Q: What does GLLB-SC give for MgRhTiTl (F-43m)?
A: The computed bandgap is 0.67 eV.